{"formula": "ordered CdS0.8Se0.2", "sg": "R3m, No. 160", "xc": "DFT-r2SCAN", "volume [Å³/atom]": 26}
{"formula": "ZrVSn", "sg": "P4/nmm", "xc": "PET-MAD-S 1.6 (machine-learned potential)", "volume [Å³/atom]": 20}
{"formula": "Cl6 Cs1 Sb1", "sg": "R-3, No. 148", "xc": "DFT-PBEsol", "lowest optical phonon at the zone centre (negative if imaginary) [cm⁻¹]": 33.80, "mean electronic relative permittivity": 3.142, "long-wavelength refractive index (mean over directions)": 1.772, "birefringence (extraordinary less ordinary index)": 0.039}
{"formula": "kawazulite (Bi2Te2Se)", "case": "sheared by +5.4% between the [11-20] and [1-100] axes", "observed": "Bi2Te2Se (R-3m): band gap = 0.3 eV (n-type)", "xc": "HSE06+D3(BJ)", "theoretical smallest direct gap [eV]": 0.216, "energy relative to the unstrained cell [meV/atom]": 9.690, "shear stress [GPa]": 1.870}
{"formula": "NbMo3", "sg": "P42/mmc", "xc": "DFT-PBEsol", "remark": "doubtful", "electron-phonon coupling constant λ": 0.569}
{"formula": "Ga4PAs2Sb", "sg": "P-42m", "xc": "DFT-PBEsol", "elastic constant C44 [GPa]": 51.67, "Poisson's ratio (Hill average)": 0.246, "Vickers hardness (empirical estimate) [GPa]": 6.175, "longitudinal speed of sound in a polycrystal [km/s]": 4.851, "transverse speed of sound in a polycrystal [km/s]": 2.814, "elastic Debye temperature [K]": 325.2}
{"formula": "Cu1 Rb1 S1", "sg": "P6_3/mmc, No. 194", "xc": "PET-OMat-S (machine-learned potential)", "lowest optical phonon at the zone centre (negative if imaginary) [cm⁻¹]": 57.10}
{"formula": "ordered YClI0.5Br1.5", "sg": "P1, No. 1", "xc": "HSE06+D3", "mean distance from I to its 2 nearest neighbours [Å]": 3.015}
{"formula": "Bi2 O8 Sc1 Y1", "sg": "P2, No. 3", "xc": "DFT-r2SCAN", "energy of formation [eV/atom]": -2.2}
{"formula": "ordered Ti0.75Zr0.25", "sg": "P-6m2, No. 187", "xc": "DFT-r2SCAN", "energy of formation [eV/atom]": 0.1}
{"formula": "Al4 N3 P1", "sg": "P-43m, No. 215", "xc": "LAK", "mean electron mass [m_e]": 0.22}
{"formula": "Au2 Ca1 Mg2", "sg": "I4/mmm, No. 139", "xc": "MACE-MPA-0 (machine-learned potential)", "bulk modulus [GPa]": 49}